Simulation summary

Crystal	System	Functional	Remark	Result
the reaction CpH* → (Cp)* + H* on Ni-terminated δ-Ni2Si(100) (axes b < a < c)	-	harmonic transition-state theory on r2SCAN+rVV10//rev-vdW-DF2	the same calculation in rev-vdW-DF2 missed its lab check on barriers	log10 of the forward rate constant in s⁻¹ (200 °C) 3.5; log10 of the forward rate constant in s⁻¹ (300 °C) 5.3; log10 of the forward rate constant in s⁻¹ (400 °C) 6.5; log10 of the backward rate constant in s⁻¹ (300 °C, per site at unit coverages) 6.7; log10 of the reaction probability per collision from the gas (300 °C) 0.0
layered hexagonal ZnO doped with 4.17 cat% Sr, held flat	σ = 0, single SQS configuration, Zn₄₆Sr₂O₄₈	DFT (LDA)	the same calculation in HSE06 missed its lab check	calculated band gap (counting any defect levels) 1.10 eV